DFT results

NiPTe (P3m1, trigonal) by r2SCAN+rVV10 -> mean density of states in a window of roughly ±0.4 eV centred on EF 0.413 states/eV per atom
Lu4P4PdPt3 (Fmm2, orthorhombic) by PBEsol -> mean density of states in a window of roughly ±0.4 eV centred on EF 0.374 states/eV per atom, G_VRH 48.38 GPa, modulus of elasticity (Hill average) 130.1 GPa, highest Gamma-point phonon wavenumber of the calculated cell 385.3 cm^-1, mixing enthalpy with respect to P-6m2 LuPtP and P-6m2 LuPdP 0.333 meV/atom, VRH Poisson's ratio 0.344
BiO12Y6 (R-3, rhombohedral), -0.8% uniaxial strain along [0001] by PBEsol -> mean density of states in a window of roughly ±0.4 eV centred on EF 0.574 states/eV per atom, E_strain 0.562 meV/atom, longitudinal stress in uniaxial tension (+) or compression (−) -1.659 GPa
GeNbSc (P4/nmm, tetragonal) by PBEsol -> mean density of states in a window of roughly ±0.4 eV centred on EF 0.773 states/eV per atom